Calculated properties

| Formula | Symmetry | Method | Lowest zone-centre optic mode frequency (negative when imaginary) [cm⁻¹] |
|---|---|---|---|
| AgPd2RhSc4 | R-3m, #166 | PBEsol | 72.63 |
| Al2CuTi | R-3m, #166 | PET-OMAD-S (machine-learned potential) | 61.27 |